Computed values

- Pt in Fm-3m, Sb substituting for Pt at an intrinsic stacking fault (ISF) on (111): PBEsol on r2SCAN geometries (remark: not checked against measurements) ΔE_seg (site adjacent to the fault plane, nearest position, negative = segregation favored) -0.206 eV
- CdTe in F-43m, Cl_Te at the (111) CTB, rotation-type twin, total supercell charge +1: DFT (r2SCAN) (remark: not checked against measurements) dopant segregation energy at the site closest to the fault plane, taken from the side of the polar fault with the lower dopant energy, negative values meaning segregation is favored -0.013 eV